Simulation summary

| Formula | Symmetry | Case | Functional | Effective PO phonon energy ħω_PO [meV] | Longitudinal elastic modulus (AMSET input) [GPa] |
|---|---|---|---|---|---|
| half-Heusler ScNiBi | F-43m | temperature: 300, carriers: electrons, doping: 19 | r²SCAN | 29 | 181 |